Q: What does r²SCAN+rVV10 give for ordered GeTe0.5Se0.5 [Pmc2_1, no. 26]?
A: The upper limit on the depth of the polar energy well is 21.5 meV atom⁻¹ and the energy of the nonpolar reference structure relative to the polar phase is 21.5 meV atom⁻¹.